DFT results

formula, space group, system, theory, result
BaInAl, I4/mmm, -, PET-OMAD-S (machine-learned potential), G_VRH 15.97 GPa; E_Hill 40.00 GPa; C11 51.14 GPa; C12 2.95 GPa; C13 23.01 GPa; C33 46.35 GPa
CsRb2InBr4, P2/m, uniaxially strained by +2.4% along [010], r2SCAN, strain energy E_s 0.799 meV per atom; uniaxial stress (tension positive) 0.258 GPa
IrPtGe, P-62m, -, SevenNet-l3i5 (machine-learned potential), volume per atom 15.4 Å³/atom
Sr2MgAlIn2, Cm, uniaxially strained by +2.25% along [010], PET-OMAD-S (machine-learned potential), strain energy E_s 2.204 meV per atom; uniaxial stress (tension positive) 1.288 GPa
ScHf2N, Cmmm, -, r2SCAN, formation energy from the elements -0.98 eV/atom
HgZn3S2Se2, Cmm2, -, MACE-MPA-0 (machine-learned potential), formation energy from the elements -0.60 eV/atom
Ru3RhAl4, Pmmm, -, r2SCAN, electron-phonon resistivity at 300 K 9.7 uOhm cm
HgGa4P4Se, R3m, -, r2SCAN, formation energy from the elements -0.45 eV/atom
PdNiCuSi, I-4m2, in the unit cell of PdNiCuGa, HSE12, magnetic moment 0.20 Bohr magnetons per atom
MgTiCu2, P4/mmm, -, WC, density of states within about 0.2 eV of the Fermi energy 0.669 states/eV per atom; avg. Fermi velocity v_F 3.755 10⁵ m/s; spin polarization near E_F 20.42 %; maximum site-projected spin moment 0.269 Bohr magnetons
SrYAl3Ga, R3m, -, LDA, density of states within about 0.4 eV of the Fermi energy 0.521 states/eV per atom; mixing enthalpy with respect to F-43m SrYAl4 and F-43m SrYGa4 -8.502 meV per atom
CrAg3Se4, P-43m, -, PET-OMat-S (machine-learned potential), bulk modulus B_0 19 GPa